Formula & Case & Functional & Valence band maximum below the vacuum level [eV] & measured \\
\hline
gamma-TaNO (110) surface & 11.1-Å-thick slab & DFT (LDA) & 6.62 & - \\
wurtzite indium arsenide (11$\bar{2}$0) surface & 12.9-Å-thick slab & hybrid DFT (HSE06) & 5.34 & InAs (F-43m): ionisation energy 5.42 eV \\